r-TiAl₂, Fe_Al (next to 6 Al and 6 Ti), 1-in-16 replacement / DFT-LDA / length of lattice vector a: 3.869 Å / unit-cell edge length c: 23.88 Å / mean dopant-site bond length (CN = 12): 2.711 Å / volume change per atom: -1.859 %
Rb₂PdAgF₆ [#139] / DFT (PBEsol) / length of lattice vector a: 6.112 Å / unit-cell edge length c: 8.672 Å / mass density: 5.118 g/cc / mean distance to the closest neighbouring atom: 2.269 Å / minimum interatomic distance: 2.019 Å
LuScB₂S₆ [#148], Y_Lu, 1-in-4 replacement / r2SCAN meta-GGA / length of lattice vector a: 6.042 Å / unit-cell edge length c: 19.19 Å / mean dopant-site bond length (CN = 6): 2.744 Å / volume change per atom: 0.670 %
HfNbN₂ [#156] / DFT (PBE) / length of lattice vector a: 3.051 Å / unit-cell edge length c: 5.559 Å
Na₂HCl [#12], Se_Cl, +0.5% equibiaxial strain in (101̄0) ∥ cubic {211}, replacing 1 in every 9 / DFT (PBE) / length of lattice vector a: 6.607 Å / unit-cell parameter b: 3.794 Å / unit-cell edge length c: 6.564 Å / mean dopant-site bond length (CN = 6): 2.900 Å / volume change per atom: 1.491 %
Pt₃Ni₃Ge₂Si [#6] / DFT (PBEsol) / length of lattice vector a: 6.254 Å / unit-cell parameter b: 3.478 Å / unit-cell edge length c: 6.318 Å / mass density: 12.94 g/cc / mean distance to the closest neighbouring atom: 2.362 Å / lattice angle β of the conventional cell: 119.2 degrees
VCrO₂Br₂, 2D sheet / DFT (PBE) / length of lattice vector a: 3.370 Å / unit-cell parameter b: 3.836 Å / mean distance to the closest neighbouring atom: 2.153 Å / thickness t measured between outermost atomic centres: 5.430 Å / mean bond length at the V site for 4-fold coordination: 2.036 Å / mean bond length at the Cr site for 4-fold coordination: 2.036 Å
ordered Ge₀.₅Si₀.₅O₂ [#65], Bi_Si, 1-in-4 replacement / DFT (PBEsol) / length of lattice vector a: 6.364 Å / unit-cell parameter b: 6.260 Å / unit-cell edge length c: 2.890 Å / mean dopant-site bond length (CN = 6): 2.123 Å / volume change per atom: 10.25 %